Calculated properties

[GGA-PBEsol] Pb2ZrTiO6 (Pmm2), initial structure: Pm: formation energy = -2.47 eV/atom
[DFT-LDA] Ru5Ir (P-6m2), +2.4% uniaxial strain along [1-100] (remark: doubtful: the k-mesh, or the interpolation on it, may be too coarse): density of states within about 0.2 eV of the Fermi level = 0.814 states/eV per atom
[r²SCAN+D3(BJ)] ZrBr4 (P2/c): volume = 32.5 Å³/atom
[DFT-LDA] CaEuTi2O6 (I-42m): density = 5.815 g/cm³, mean distance to the nearest neighbour = 2.029 Å, lattice constant a = 5.321 Å, lattice constant c = 7.742 Å, mean distance from the Ca site to its 12 nearest neighbours = 2.697 Å
[GGA-PBEsol] AlN (P63/mmc), under uniaxial strain of +0.75% in the [11-20] direction: mean transverse strain = -0.088 %
[PBE+D2] Mo4Se3Te5 (Pm) (remark: doubtful): mean electron effective mass = 0.53 m_e
[PET-OMat-S (machine-learned potential)] IrCoNi2Si4 (Pm): shear modulus (Hill average) = 70.75 GPa, Young's modulus (Hill average) = 187.3 GPa, Poisson's ratio (Hill average) = 0.324, longitudinal speed of sound in a polycrystal = 5.871 km/s, transverse speed of sound in a polycrystal = 2.998 km/s, elastic Debye temperature = 428.8 K
[HSE06@PBE] marcasite-type RuP2 (Pnnm), +3% uniaxial strain along [100]: calculated smallest direct gap = 1.639 eV
[MACE-MPA-0+D3(BJ) (machine-learned potential)] B2NAs (P-4m2) (remark: doubtful: it relaxed to a cell whose proportions differ from the given one's by over 8%): volume = 9.5 Å³/atom
[MACE-MPA-0 (machine-learned potential)] LiPt4PBi2 (P4/mmm): elastic constant C11 = 88.47 GPa, elastic constant C12 = 48.84 GPa, elastic constant C13 = 24.02 GPa, elastic constant C33 = 73.01 GPa, elastic constant C44 = -5.97 GPa
[DFT-LDA] In2GaAs3 (Imm2) (remark: doubtful: it includes the strain energy of another functional's geometry): formation energy = -0.23 eV/atom
[rev-vdW-DF2] ZrVW (Imma), ε_biax = -1.5% in the (001) plane: density of states within about 0.2 eV of the Fermi level = 1.100 states/eV per atom, energy relative to the unstrained cell = 5.146 meV/atom, mean in-plane stress, positive in tension = -3.412 GPa